DFT results

When aqueous-phase scission of the vanadium–oxygen bond in VO(OH)2-OVO(OH)2 (a molecular model for V2O5) by the F⁻ ion (3 additional explicit H₂O, etchant at 1 mol L⁻¹, path starting with binding of the new group at the metal center) is calculated with ωB97M-V/SMD//B3LYP-D4 (remark: this method missed its lab check; includes the metal's uptake of water; the metal may hold too few waters; forms with a further bridge, which can be much lower, were left out), the free energy at 25 °C of the intermediate with the bond unbroken and a new non-aqua ligand on the metal centre, relative to the isolated reactants is -21.6 kJ mol⁻¹ and the relative Gibbs energy of the post-reaction complex (25 °C, separated reactants as zero) is 2.7 kJ mol⁻¹.